N2 Nb1 Ta1 in Ama2, +0.8% biaxial strain in the (100) plane / DFT (PBE) / a 5.767 Å / lattice parameter b 5.958 Å / lattice constant c 10.32 Å / volumetric mass density 11.31 g/cm^3 / nearest-neighbor distance averaged over all atoms 2.237 Å / shortest Ta–neighbor distance in the first coordination shell 2.231 Å
C1 Na1 Ni3 in P6/mmm / DFT (PBE) / a 5.157 Å / lattice constant c 4.936 Å
Zr3TiN2 in Amm2 / DFT (PBE) / a 3.238 Å / lattice parameter b 7.658 Å / lattice constant c 7.349 Å / volumetric mass density 6.371 g/cm^3 / nearest-neighbor distance averaged over all atoms 2.190 Å
tetragonal perovskite SrRuO3 in I4/mcm, -2% biaxial strain in the (001) plane / DFT (r2SCAN) / a 5.414 Å / lattice constant c 8.126 Å / volumetric mass density 6.601 g/cm^3 / nearest-neighbor distance averaged over all atoms 2.086 Å / shortest Sr–neighbor distance in the first coordination shell 2.536 Å / longest Sr bond length in the first coordination shell 3.076 Å [lab value: unstrained SrRuO3 (orthorhombic, Pnma): density = 6.484 g/cm³]
HfZrC2 in R-3m, -2% biaxial strain in the (0001) plane / DFT (PBEsol) / a 3.214 Å / lattice constant c 16.25 Å / volumetric mass density 10.07 g/cm^3 / nearest-neighbor distance averaged over all atoms 2.292 Å / shortest C–neighbor distance in the first coordination shell 2.286 Å / longest C bond length in the first coordination shell 2.309 Å
Ge1 N4 Si1 Sn1 in Pm / DFT (PBEsol) / a 8.109 Å / lattice parameter b 3.117 Å / lattice constant c 8.139 Å / volumetric mass density 5.058 g/cm^3 / nearest-neighbor distance averaged over all atoms 1.813 Å / interaxial angle β in the conventional cell 118.5 deg
Al1 In1 Mn2 Sn2 in P4mm, no spin / DFT (PBE) / a 4.293 Å / lattice constant c 6.080 Å / volumetric mass density 7.249 g/cm^3 / nearest-neighbor distance averaged over all atoms 2.639 Å
Ag2 F12 Hf1 Mo1 in Cmmm, -1% uniaxial strain along [010] / rev-vdW-DF2 / a 7.251 Å / lattice parameter b 7.198 Å / lattice constant c 9.529 Å / volumetric mass density 4.796 g/cm^3 / nearest-neighbor distance averaged over all atoms 1.973 Å / shortest Ag–neighbor distance in the first coordination shell 2.270 Å